Relaxed structures from a DFT study of the recoil ejection of H2O from the surface of a rearranged form of amorphous SiO2 with OH, then modified (added HF: 4.1 per nm²)

They can include metastable forms, forms that only their symmetry keeps from distorting, and reference structures, such as a clean host or a free molecule. Many lattices were held, and may come from another functional. Learned potentials proposed many of the starting structures, and made any amorphous part.

A slab (6 F, 18 H, 60 O and 29 Si atoms), relaxed in r2SCAN with the first 34 atoms held:
113
Lattice="12.0481 0 0 -0.1842 12.0409 0 0 0 26.2" pbc="T T F"
H 6.495 8.504 2
H 1.397 2.37 2.221
H 5.891 4.253 2.189
H 11.44 11.547 2.236
O 0.269 11.591 2.618
O 0.771 2.226 2.933
O 8.161 3.645 3.092
H 10.633 4.226 3.212
Si 6.606 3.958 3.436
Si 6.571 8.685 3.449
Si 0.771 0.764 3.654
O 7.192 10.182 3.743
H 2.94 4.14 3.884
Si 9.444 3.98 4.027
O 5.941 2.668 4.147
O 7.549 7.546 4.092
O 5.076 8.57 4.086
O 2.237 0.405 4.21
O 6.488 5.182 4.481
O 9.145 0.083 4.704
O 11.695 0.874 4.784
O 9.067 5.368 4.81
O 3.884 10.753 4.875
O 9.703 2.679 4.951
Si 7.654 6.183 4.968
Si 7.948 10.878 5
Si 3.326 0.06 5.346
Si 10.2 1.178 5.301
Si 4.285 9.267 5.312
O 8.806 9.659 5.647
O 2.968 8.441 5.835
O 6.863 11.426 6.101
O 5.329 9.28 6.562
O 2.308 11.819 6.685
Si 2.917 4.265 5.359
O 4.449 1.172 5.646
Si 5.323 2.526 5.64
O 2.804 5.845 5.647
O 4.326 3.748 5.971
O 1.731 3.45 6.134
O 7.365 6.43 6.536
O 6.52 2.589 6.723
Si 2.927 7.056 6.685
O 10.241 1.069 6.916
Si 9.181 9.542 7.236
O 4.318 7.038 7.533
Si 1.176 3.198 7.648
O 11.603 3.197 7.601
O 10.66 10.075 7.574
O 9.084 8.002 7.677
Si 7.016 11.519 7.716
O 1.735 6.944 7.767
O 8.92 3.141 7.892
Si 7.791 7.071 7.948
Si 5.121 8.389 7.929
Si 10.316 2.298 7.988
Si 7.449 2.457 8.034
O 8.094 10.385 8.114
Si 2.078 0.192 8.18
O 7.772 0.886 8.246
O 1.749 1.784 8.225
O 5.591 11.396 8.434
O 6.554 7.961 8.521
O 1.637 4.424 8.601
O 0.614 11.372 8.617
O 4.24 9.28 8.976
Si 11.45 10.38 8.955
Si 1.598 5.973 9.068
O 8.201 5.992 9.064
O 3.107 11.792 9.161
O 6.669 3.017 9.332
Si 4.4 10.852 9.372
O 10.512 1.716 9.474
O -0.124 8.991 9.617
O 0.232 6.384 9.807
O 10.488 11.147 10.019
O 2.827 6.209 10.091
Si 8.979 6.114 10.482
O 9.965 7.393 10.477
Si 11.559 7.669 10.479
Si 10.633 0.6 10.625
Si 6.583 2.784 10.928
O 9.77 4.786 10.876
O 4.8 10.941 10.932
H 9.205 4.051 11.205
F 5.008 7.016 11.247
O 5.98 1.324 11.255
F 11.986 0.893 11.395
F 5.608 3.892 11.478
Si 3.48 6.653 11.478
F 7.841 6.419 11.566
O 9.419 0.753 11.679
O 8.012 2.953 11.669
H 8.731 0.051 11.832
H 8.567 2.132 11.768
Si 5.695 11.891 11.872
O -0.067 7.866 12.036
O 2.727 7.936 12.111
H 7.029 8.119 12.12
O 7.17 11.269 12.083
H 0.886 7.98 12.233
H 7.237 10.283 12.314
F 3.441 5.441 12.488
H 3.304 8.458 12.739
O 7.211 8.804 12.784
H 10.467 8.111 13.181
H 8.1 8.555 13.156
F 4.947 11.966 13.277
H 5.43 8.91 13.538
O 9.652 8.135 13.722
O 4.49 9.09 13.736
H 4.438 10.039 13.912
H 9.663 7.321 14.239
